Calculated properties

Within HSE, Sc5AgSeS7 [#160] is found to have a density of 3.350 g/cm³, a mean distance to the nearest neighbour of 2.513 Å, a lattice constant a of 7.651 Å, a lattice constant c of 18.66 Å, a mean distance from S to its 4 nearest neighbours of 2.566 Å and a mean distance from Se to its 4 nearest neighbours of 2.709 Å.
Sr4Au4BiSb [#83] was studied in r²SCAN, where its density equals 8.617 g/cm³, its mean distance to the nearest neighbour equals 3.002 Å, its lattice constant a equals 8.077 Å, its lattice constant c equals 4.339 Å, its mean distance from Bi to its 4 nearest neighbours equals 3.147 Å and its mean distance from Sb to its 4 nearest neighbours equals 3.294 Å.
Within r²SCAN, TaPtGe [#62] is found to have a density of 15.53 g/cm³, a mean distance to the nearest neighbour of 2.520 Å, a lattice constant a of 6.539 Å, a lattice constant b of 3.836 Å, a lattice constant c of 7.648 Å and a mean distance from Ge to its 9 nearest neighbours of 2.653 Å.
Within GGA-PBEsol, Pu2O2ICl [#99] is found to have a density of 9.331 g/cm³, a mean distance to the nearest neighbour of 2.579 Å, a mean distance from Cl to its 18 nearest neighbours of 3.510 Å and a mean distance from I to its 18 nearest neighbours of 3.668 Å.
Ta2Te3 [#11] was studied in GGA-PBEsol (remark: doubtful: the cell's symmetry or starting geometry may have kept it from a lower structure), where its density equals 9.804 g/cm³, its lattice constant a equals 7.533 Å, its lattice constant c equals 10.19 Å and its β of the conventional cell equals 111.6 °.
MgPb7SeS7 [#8] was studied in r²SCAN, where its density equals 7.096 g/cm³, its mean distance to the nearest neighbour equals 2.826 Å, its lattice constant a equals 27.39 Å, its lattice constant b equals 4.170 Å, its lattice constant c equals 7.313 Å and its β of the conventional cell equals 94.75 °.
Se2PtS6 [#12] was studied in HSE06+D3, where its density equals 4.779 g/cm³, its mean distance to the nearest neighbour equals 2.393 Å, its lattice constant a equals 12.02 Å, its lattice constant b equals 3.502 Å, its lattice constant c equals 10.13 Å and its β of the conventional cell equals 117.2 °.
Within HSE06+D3, Sb3As5Se12 [Pm] is found to have a density of 5.393 g/cm³, a mean distance to the nearest neighbour of 2.481 Å, a lattice constant a of 11.33 Å, a lattice constant b of 3.790 Å, a lattice constant c of 12.10 Å and a β of the conventional cell of 90.11 °.
Fr4HgAsP [#11] was studied in HSE, where its density equals 5.767 g/cm³, its mean distance to the nearest neighbour equals 3.167 Å, its lattice constant a equals 10.40 Å, its lattice constant b equals 6.403 Å, its lattice constant c equals 11.09 Å and its β of the conventional cell equals 110.8 °.
Within r²SCAN+rVV10, Mo2PtSe6 [#12] is found to have a density of 7.245 g/cm³, a mean distance to the nearest neighbour of 2.502 Å, a lattice constant a of 14.27 Å, a lattice constant b of 3.411 Å, a lattice constant c of 8.597 Å and a β of the conventional cell of 109.5 °.
Within r²SCAN+rVV10, TaNbVWTe8 [#8] is found to have a density of 7.896 g/cm³, a mean distance to the nearest neighbour of 2.741 Å, a lattice constant a of 28.65 Å, a lattice constant b of 3.651 Å, a lattice constant c of 6.304 Å and a β of the conventional cell of 102.7 °.
Within GGA-PBEsol, MnFe4Ni2Ga [#38] (remark: doubtful) is found to have a density of 8.774 g/cm³, a mean distance to the nearest neighbour of 2.435 Å, a lattice constant a of 4.046 Å, a lattice constant b of 4.931 Å, a lattice constant c of 8.830 Å and a mean distance from Fe to its 12 nearest neighbours of 2.497 Å.
Within r²SCAN, RuPd2Ni3GeSi2 [#38] is found to have a density of 9.058 g/cm³, a mean distance to the nearest neighbour of 2.348 Å, a lattice constant a of 3.675 Å, a lattice constant b of 10.06 Å, a lattice constant c of 6.136 Å and a mean distance from Pd to its 11 nearest neighbours of 2.690 Å.
Within HSE, Cu4Si2Te5Se [#1] is found to have a density of 5.616 g/cm³, a mean distance to the nearest neighbour of 2.494 Å, a lattice constant a of 7.101 Å, a lattice constant b of 7.170 Å, a lattice constant c of 7.223 Å and a mean distance from Se to its 4 nearest neighbours of 2.476 Å.
Within HSE, Ag2AlGaS4 [C2] is found to have a density of 4.248 g/cm³, a mean distance to the nearest neighbour of 2.341 Å, a mean distance from Ga to its 4 nearest neighbours of 2.287 Å and a mean distance from Al to its 4 nearest neighbours of 2.260 Å.
Within r²SCAN, TaNbPt4Al10 [#65] is found to have a density of 9.020 g/cm³, a mean distance to the nearest neighbour of 2.606 Å, a lattice constant a of 5.745 Å, a lattice constant b of 14.76 Å, a lattice constant c of 5.747 Å and a mean distance from Nb to its 12 nearest neighbours of 2.859 Å.
Li6Ac2As3P [#8] was studied in HSE, where its density equals 5.209 g/cm³, its mean distance to the nearest neighbour equals 2.714 Å, its lattice constant a equals 16.26 Å, its lattice constant b equals 4.386 Å, its lattice constant c equals 7.594 Å and its β of the conventional cell equals 117.8 °.
Within r²SCAN, Ta2VMn2Co [#63] is found to have a density of 12.15 g/cm³, a mean distance to the nearest neighbour of 2.456 Å, a lattice constant a of 4.807 Å, a lattice constant b of 8.669 Å, a lattice constant c of 7.634 Å and a mean distance from Mn to its 12 nearest neighbours of 2.625 Å.
Within r²SCAN, Hf5ZrB3N2 [#1] is found to have a density of 11.11 g/cm³, a mean distance to the nearest neighbour of 2.289 Å, a lattice constant a of 5.726 Å, a lattice constant b of 5.763 Å, a lattice constant c of 5.787 Å and a mean distance from Zr to its 5 nearest neighbours of 2.362 Å.
Within r²SCAN+rVV10, Ge4Sb2Te5Se [#6] is found to have a density of 5.870 g/cm³, a mean distance to the nearest neighbour of 2.693 Å, a lattice constant a of 8.591 Å, a lattice constant b of 3.948 Å, a lattice constant c of 10.43 Å and a β of the conventional cell of 90.67 °.
Within r²SCAN, LaRhGa4SiGe [#99] is found to have a density of 6.923 g/cm³, a mean distance to the nearest neighbour of 2.586 Å, a lattice constant a of 4.358 Å, a lattice constant c of 7.846 Å, a mean distance from Si to its 5 nearest neighbours of 2.525 Å and a mean distance from Ge to its 5 nearest neighbours of 2.590 Å.
Within GGA-PBEsol, MnFeCo6Ga4 [#139] is found to have a density of 9.059 g/cm³, a mean distance to the nearest neighbour of 2.445 Å, a lattice constant a of 4.029 Å, a lattice constant c of 16.79 Å, a mean distance from Fe to its 8 nearest neighbours of 2.429 Å and a mean distance from Mn to its 8 nearest neighbours of 2.429 Å.
ZnAlGaSiAs4 [#82] was studied in HSE, where its density equals 4.558 g/cm³, its mean distance to the nearest neighbour equals 2.402 Å, its lattice constant a equals 5.659 Å, its lattice constant c equals 11.15 Å, its mean distance from Ga to its 4 nearest neighbours equals 2.458 Å and its mean distance from Al to its 4 nearest neighbours equals 2.455 Å.
Within r²SCAN, Y3ScSb3Te [#38] is found to have a density of 5.801 g/cm³, a mean distance to the nearest neighbour of 3.016 Å, a lattice constant a of 4.336 Å, a lattice constant b of 12.24 Å, a lattice constant c of 8.677 Å and a mean distance from Sc to its 6 nearest neighbours of 3.010 Å.
Within r²SCAN, Cu2ZnIn2SeS4 [#8] is found to have a density of 4.854 g/cm³, a mean distance to the nearest neighbour of 2.356 Å, a lattice constant a of 20.45 Å, a lattice constant b of 3.944 Å, a lattice constant c of 5.545 Å and a β of the conventional cell of 105.7 °.
ZrFeNi3Pd [R3m] was studied in r²SCAN, where its density equals 8.754 g/cm³, its mean distance to the nearest neighbour equals 2.501 Å, its lattice constant a equals 4.746 Å, its lattice constant c equals 12.53 Å, its mean distance from Ni to its 6 nearest neighbours equals 2.415 Å and its mean distance from Pd to its 6 nearest neighbours equals 2.498 Å.
Within r²SCAN, MnCuFeGe3 [#74] is found to have a density of 7.130 g/cm³, a mean distance to the nearest neighbour of 2.490 Å, a lattice constant a of 8.241 Å, a lattice constant b of 8.821 Å, a lattice constant c of 5.027 Å and a mean distance from Mn to its 10 nearest neighbours of 2.533 Å.
Au2As2SeS [#7] was studied in HSE06+D3, where its density equals 7.996 g/cm³, its mean distance to the nearest neighbour equals 2.360 Å, its lattice constant a equals 5.693 Å, its lattice constant b equals 5.872 Å, its lattice constant c equals 8.139 Å and its β of the conventional cell equals 91.30 °.
Within HSE, Pb6S2TeSe3 [#5] is found to have a density of 7.895 g/cm³, a mean distance to the nearest neighbour of 3.013 Å, a lattice constant a of 7.549 Å, a lattice constant b of 13.10 Å, a lattice constant c of 7.556 Å and a β of the conventional cell of 109.7 °.
SnPbSi8Ge8C2 [P1] was studied in GGA-PBEsol, where its density equals 4.806 g/cm³, its mean distance to the nearest neighbour equals 2.236 Å, its lattice constant a equals 6.626 Å, its lattice constant b equals 6.637 Å, its lattice constant c equals 10.22 Å and its mean distance from Sn to its nearest neighbour equals 2.223 Å.
Within r²SCAN, LaY2Mn4Sn4 [#71] is found to have a density of 6.488 g/cm³, a mean distance to the nearest neighbour of 2.899 Å, a lattice constant a of 4.498 Å, a lattice constant b of 7.670 Å, a lattice constant c of 15.00 Å and a mean distance from La to its 6 nearest neighbours of 3.286 Å.
Within r²SCAN, Cu2CdGeSe2S2 [Fmm2] is found to have a density of 5.183 g/cm³, a mean distance to the nearest neighbour of 2.342 Å, a lattice constant a of 7.951 Å, a lattice constant b of 7.979 Å, a lattice constant c of 10.79 Å and a mean distance from Se to its 4 nearest neighbours of 2.469 Å.